Within LDA, the (11-20) surface of CaZnGe (P-6m2) (6.3 Å film) is found to have a calculated VBM–CBM gap of 0.00 eV.
A neutral Se vacancy (site 2 of 5) in SnPt2SSe5 (P3m1) (36-atom cell, from the pure elements) was studied in rVV10, where its ΔEf equals 1.86 eV.
Within PBEsol, a (001)-oriented film of germanium ditelluride (GeTe2) (ca. 12 Å thick, outermost tellurium exchanged for sulfur) is found to have an average distance from each atom to its closest neighbor of 2.476 Å, a vertical distance between the top and bottom atoms of 9.095 Å and a distance from a substituted site to the nearest host atom in the film of 2.257 Å.
Au2CaSi2(100) (I4/mmm) (6.5 Å thick layer) was studied in PBEsol+D3(BJ), where its work function φ equals 4.14 eV.
Within PBEsol+SOC, Co9Se8 (I4/mmm) is found to have a D(E) averaged from about 0.4 eV below to about 0.4 eV above EF of 0.538 states/eV per atom.
A Si atom occupying a C lattice site (Si(C)) in dititanium carbide (Ti2C) (I4_1/amd) (1/8 substitution) was studied in OFR2, where its D(E) averaged from about 0.4 eV below to about 0.4 eV above EF equals 0.604 states/eV per atom.
Within r2SCAN, an Y atom occupying a Gd lattice site (Y(Gd)) in GdMg3 (Fm-3m) (1/8 substitution) (remark: not the ground state) is found to have a substitution energy of -0.18 eV.
Within r2SCAN, ordered BaSr0.5Ca0.5Bi (P-4m2) is found to have a bulk modulus B0 of 25 GPa.
A neutral Al-on-Ga antisite (next to 2 As and 2 P) in Ga3Al4PAs6 (Cm) (28-atom cell) was studied in r2SCAN+D4, where its calculated max. energy gap near EF equals 1.754 eV and its calculated HOMO-LUMO gap equals 1.754 eV.
orthorhombic FeLuO3(100) (5.5 Å thick layer) was studied in PBEsol (remark: doubtful: the reference from which the result counts may be unsound), where its surface formation energy equals 1.19 J/m².
AsYZr (P4/nmm) was studied in r2SCAN, where its D(E) averaged from about 0.2 eV below to about 0.2 eV above EF equals 0.826 states/eV per atom.
The (10-10) surface of Rb2NaRhCl6 (P-3m1) (18.0 Å film) was studied in LDA (VWN) (remark: doubtful: it includes the strain energy of another functional's geometry), where its surface formation energy equals 0.15 J/m².
Ga3La(001) (C2/m) (6.9 Å thick layer) was studied in r2SCAN, where its D(E) averaged from about 0.2 eV below to about 0.2 eV above EF equals 0.632 states/eV per atom.
Within PBEsol, copper germanium selenide (Cu2GeSe3) (Cmc2_1) is found to have a calculated HOMO-LUMO gap of 0.036 eV.
Mo8V3 (C2/m) was studied in HISS, where its D(E) averaged from about 0.4 eV below to about 0.4 eV above EF equals 0.411 states/eV per atom.
A Mo atom occupying a Nb lattice site (Mo(Nb)) in a sheet of AsNbSe5 (1/4 substitution) was studied in r2SCAN, where its D(E) averaged from about 0.4 eV below to about 0.4 eV above EF equals 0.302 states/eV per atom.